Computed values

| Compound | Symmetry | System | Functional | Remark | Result |
|---|---|---|---|---|---|
| hcp iridium | P63/mmc, #194 | (10-10) surface plane, 14.3 Å film | r2SCAN+rVV10 | - | near-Fermi-level density of states (DOS, window half-width ≈ 0.2 eV) 1.332 states/eV per atom |
| Mn2AlAs | P21 | (100) surface, 4.7 Å film | PBE | - | near-Fermi-level density of states (DOS, window half-width ≈ 0.2 eV) 0.584 states/eV per atom; spin polarization near EF -9.90 %; highest spin magnetic moment among all atomic sites 3.081 Bohr magnetons |
| C1 Si1 Ti2 | Pmn21, #31 | (100) surface plane, 6.0 Å film | PBE | - | near-Fermi-level density of states (DOS, window half-width ≈ 0.2 eV) 0.414 states/eV per atom |
| C1 Hf2 O1 | R-3m, #166 | (10-10) surface plane, 3.7 Å film | PBE | - | near-Fermi-level density of states (DOS, window half-width ≈ 0.2 eV) 0.629 states/eV per atom |
| Ir2Ni | - | (0001) film, about 13 Å thick ({111} on the underlying cubic axes) | PBE | - | near-Fermi-level density of states (DOS, window half-width ≈ 0.2 eV) 1.457 states/eV per atom; spin polarization near EF -12.13 %; highest spin magnetic moment among all atomic sites 0.468 Bohr magnetons |
| Fe1 Ni1 | C2/m, #12 | (001) surface plane, 12.8 Å film | PBEsol | - | near-Fermi-level density of states (DOS, window half-width ≈ 0.2 eV) 0.914 states/eV per atom; spin polarization near EF -60.17 %; highest spin magnetic moment among all atomic sites 2.874 Bohr magnetons |
| Co1 Mn1 Ni1 Pd1 | Pmm2, #25 | - | PBEsol | doubtful | near-Fermi-level density of states (DOS, window half-width ≈ 0.2 eV) 0.863 states/eV per atom |
| N4 Nb1 Ti3 | I4/mmm, #139 | (100) surface plane, 4.3 Å film | PBE | - | near-Fermi-level density of states (DOS, window half-width ≈ 0.2 eV) 0.527 states/eV per atom |
| Ni5 Pd1 | C2/m, #12 | (100) surface plane, 3.8 Å film | r2SCAN | - | near-Fermi-level density of states (DOS, window half-width ≈ 0.2 eV) 1.044 states/eV per atom; spin polarization near EF -71.78 %; highest spin magnetic moment among all atomic sites 0.926 Bohr magnetons |
| 1T-Nb2CS2 | - | isolated sheet, 1 layer | PBE | doubtful: the k-mesh, or the interpolation on it, may be too coarse | near-Fermi-level density of states (DOS, window half-width ≈ 0.2 eV) 0.244 states/eV per atom |
| Ag3 Pt1 | Pm-3m, #221 | (111) surface plane, 9.3 Å film | PBEsol | - | near-Fermi-level density of states (DOS, window half-width ≈ 0.2 eV) 0.280 states/eV per atom |
| As1 Nb1 Si1 | - | (100)-oriented slab, about 10 Å thick, with Ga for the outermost As | PBEsol | - | near-Fermi-level density of states (DOS, window half-width ≈ 0.2 eV) 0.760 states/eV per atom |